Computed values

CuGeSbTe (P-421m) | r2SCAN+rVV10 | formation energy: -0.01 eV atom⁻¹
SnHfSc (P4/nmm, No. 129) | r2SCAN meta-GGA | formation energy: -0.56 eV atom⁻¹
Ta$_3$YO$_9$ (P2$_1$/m, No. 11) | r2SCANh | formation energy: -3.33 eV atom⁻¹
Hf$_5$ScMg$_6$N$_{12}$ (F222, No. 22) | r2SCAN meta-GGA | formation energy: -1.63 eV atom⁻¹
Cu7S (P4/nmm) | r2SCAN+rVV10 | formation energy: -0.04 eV atom⁻¹
PbZnO2 (Pnnm) | r2SCAN meta-GGA | formation energy: -1.39 eV atom⁻¹
ScSbSe$_3$ (R3m, No. 160) | r2SCAN+rVV10 | formation energy: -1.09 eV atom⁻¹
TiSi2O6 (P-1) | r2SCAN meta-GGA | formation energy: -3.10 eV atom⁻¹
Pd$_3$LaCa$_4$ (I4/mcm, No. 140) | r2SCAN meta-GGA | formation energy: -0.58 eV atom⁻¹
La3AlSb5 (P63/mcm) | r2SCAN+rVV10 | formation energy: -0.96 eV atom⁻¹
Ti$_{13}$Se$_8$S$_{18}$ (P$\bar{3}$m1, No. 164) | r2SCAN+rVV10 | formation energy: -1.42 eV atom⁻¹
GaHgO$_2$ (C2/m, No. 12) | r2SCAN meta-GGA | formation energy: -1.25 eV atom⁻¹
Sn$_2$CaGeO$_7$ (Cmcm, No. 63) | HSEsol | formation energy: -2.07 eV atom⁻¹
Au3Sn (P63/mmc) | r2SCAN+rVV10 | formation energy: -0.01 eV atom⁻¹
Mg5Ti2Nb2C3O6 (P-3m1) | r2SCANh | formation energy: -2.23 eV atom⁻¹
Tc$_2$CaO$_8$ (P$\bar{3}$m1, No. 164) | r2SCAN meta-GGA | formation energy: -1.94 eV atom⁻¹